## diamond cubic Si [Fd-3m], defect pair of substitutional Au and interstitial H, charge -1, spin 1/2, about C1 symmetry, nucleus: Au with 1 H at 1.62 Å and 4 Si at 2.39 to 2.45 Å, part of the defect, 2.45 Å from the atom with the most spin
HSE06 results
net spin on the atom (in its Voronoi cell): 0.164 electrons
net s spin on the atom (in its PAW sphere): -0.002 electrons
net p spin on the atom (in its PAW sphere): 0.081 electrons
net d spin on the atom (in its PAW sphere): 0.036 electrons

## atomic Ru adsorbed on Al-terminated RuAl(100) precovered with 9.3 Al per nm², 1.07 nm² cell
rev-vdW-DF2 results
shortest bond from adsorbate Ru to surface Al: 2.51 Å
shortest bond from adsorbate Ru to surface Ru: 3.07 Å

## HfO$_{2}$/SiO$_{2}$ on strained Si$_{0.5}$Ge$_{0.5}$(001) with the in-plane lattice constant of Si, Ge atom (bonded to 3 Si at 2.37 to 2.40 Å and 1 Ge at 2.41 Å; 7.4 Å into the Si0.5Ge0.5 from the Si0.5Ge0.5/SiO2 interface at the channel's upper face) in a stack
PBEsol ΔSCF on HSE06 geometries results
remark: atoms' shifts narrowly missed their lab check; one small model of the interface; the alloy is an ordered stand-in
core-level Ge 2p binding-energy shift (relative to the mean line inside the Si0.5Ge0.5): 0.00 eV
initial-state part of the Ge 2p shift (relative to the mean line inside the Si0.5Ge0.5): 0.00 eV
final-state (screening) part of the Ge 2p shift (relative to the mean line inside the Si0.5Ge0.5): 0.00 eV

## gaseous CHF2OCH3, name: difluoromethyl methyl ether
CCSD(T)//ωB97X-D3(BJ) results
vertical ionization energy: 11.91 eV
adiabatic ionization energy: 11.15 eV

## MoF$_{6}$ on amorphous InGaZnO$_{4}$ with 6.9 OH/nm², molecular adsorbate, areal density 0.86 nm⁻²
ωB97M-V//r2SCAN+rVV10 results
remark: not checked against measurements; one small patch, and a learned potential made the glass; the surface is metastable, as it has a lower form; at best metastable, as a reacted form is lower in r2SCAN+rVV10; a bond of the surface opens
adsorption energy (negative if bound): -2.29 eV

## gas-phase reaction [Zn(OtBu)2]2 → 2 Zn(OtBu)2
a collision-limit estimate on r2SCAN-D4//PBE0-D3(BJ) results
remark: not checked against measurements
log10 of an upper bound on the high-pressure rate constant in s⁻¹ (200 °C): 2.0
log10 of an upper bound on the high-pressure rate constant in s⁻¹ (300 °C): 5.3
log10 of an upper bound on the high-pressure rate constant in s⁻¹ (400 °C): 7.6

## gas-phase SnCl$_{3}$⁺ production via e⁻ + Sn(GeH$_{3}$)Cl$_{3}$ → SnCl$_{3}$⁺ + GeH$_{3}$ + 2e⁻
B2GP-PLYP-D3(BJ)//ωB97X-D3(BJ) results
remark: not checked against measurements
thermochemical threshold energy at 0 K: 11.42 eV

## a-InGaZnO (In:Ga:Zn = 5:1:6), In atom (bonded to 5 O at 2.09 to 2.20 Å), no defects, quench #1
LAK on r2SCAN geometries results
remark: such values missed their lab check, which had only other elements; a learned potential made the glass
quadrupole coupling C_Q of ¹¹⁵In: 364 MHz

## hydroxylated α-Al$_{2}$O$_{3}$(0001) with 15.3 × 10¹⁴ bridging OH cm⁻², after replacing 0.7 × 10¹⁴ OH cm⁻² by Br, surface area of 1.37 nm² per cell
HSE06//r2SCAN+rVV10 results
highest occupied level of the slab's upper half (relative to vacuum): -6.80 eV
lowest unoccupied level of the slab's upper half (relative to vacuum): -0.92 eV

## Ru(0001) surface with a 1/4 ML p(2×2) oxygen adlayer in hcp hollow sites, Pt atom (in C9H15Pt; bonded to 8 C) of the adsorbed product of the step Pt(MeCp)Me3 → C9H15Pt* + H* (Pt(MeCp)Me3 dissociates at a C-H bond of the ring's methyl), surface coverage 0.99 nm⁻²
PBEsol ΔSCF on r2SCAN+rVV10 geometries results
remark: its lab check passed, but had no case like this; its calibration, in a metal, may not carry over; the product may have lower forms; less sure for a transition metal in a compound
core-level Pt 4f7/2 binding energy (from the Fermi level, calibrated to one measured line): 73.06 eV

## Ta [Im-3m], freestanding nanowire (growth direction [110], diameter 0.44 nm), 4 atoms in one repeat length
r2SCAN results
remark: magnetic here, unlike the bulk, perhaps spuriously; another spin state competes
density of states at the Fermi level: 0.574 states/(eV atom)

## bare, unpassivated NiSi(010) (space group No. 62, Pnma setting, b shortest), surface Ni atom (bonded to 4 Si, and to Br of the adsorbate; 0.2 Å above the adsorbate-free surface's top heavy atom) beside reacted SiBr4 (split into Br3Si (on Ni and Si) and Br (on Si)), surface coverage 0.89 nm⁻²
r2SCAN+rVV10 results
remark: the thin slab distorts; the surface is metastable, as it has a lower form; other products may be lower
shortest bond length Ni-Si: 2.22 Å
longest bond length Ni-Si: 2.34 Å
bond length Ni-Br (to the adsorbate): 2.53 Å